Calculated properties

Formula	Case	Method	Result
Si-I	pair made of Ag at a substitutional site and H in an interstitial position (Ag_{Si}–H_{i}), charge -1, Cs symmetry, atom: the defect's H, with 1 Si and 1 Ag as neighbours	r2SCAN	largest principal self-force constant with all other atoms frozen 11.2 eV/Å²; self-force constant along the middle principal axis with the rest of the lattice frozen 5.26 eV/Å²; smallest eigenvalue of the on-site force-constant matrix with all other atoms held fixed 0.37 eV/Å²; harmonic zero-point energy difference (H minus D) 58 meV
beta-Si3N4	pair made of C on the N site and O in an interstitial position (C_{N}–O_{i}), charge +1, Cs symmetry, atom: the defect's O, with 1 C and 1 Si as neighbours	r2SCAN	largest principal self-force constant with all other atoms frozen 95.7 eV/Å²; self-force constant along the middle principal axis with the rest of the lattice frozen 11.3 eV/Å²; smallest eigenvalue of the on-site force-constant matrix with all other atoms held fixed 5.60 eV/Å²